First-principles data

clean InP(110), surface In atom (bonded to 3 P, and to Cl of the adsorbate; 0.2 Å below the adsorbate-free surface's top heavy atom) beside reacted SiH2Cl2 (split into ClH2Si (on P) and Cl (on In)), adsorbed at an areal density of 0.68/nm² by r2SCAN on r2SCAN+rVV10 geometries (remark: other products may be lower) -> Bader charge on In in the ground state 1.10 e, Bader charge of In with the core hole (hole charge included) 1.29 e
CuAu-I ordered InGaAs2 [P-4m2], S on As's site next to a vacancy of As, In and Ga in alternate (001) planes (the real alloy is mostly random), charge 0 by r2SCAN -> Bader effective charge of an individual In atom at a distance of 3.8 Å from the defect center 0.81 e, Bader effective charge of an individual As atom at a distance of 4.5 Å from the defect center -0.69 e, Bader effective charge of an individual Ga atom at a distance of 4.5 Å from the defect center 0.78 e, Bader effective charge of an individual In atom at a distance of 4.6 Å from the defect center 0.69 e, Bader effective charge of an individual As atom at a distance of 4.7 Å from the defect center -0.69 e, Bader effective charge of an individual In atom at a distance of 4.7 Å from the defect center 0.71 e